HSEsol predicts that tetragonal ordered In0.5Ga0.5Te in I4/mcm, tetragonal (at 4 GPa, starting from the I4/mcm structure) (remark: doubtful: it includes the strain energy of another functional's geometry) has a H − H(I222) of -45.87 meV/atom.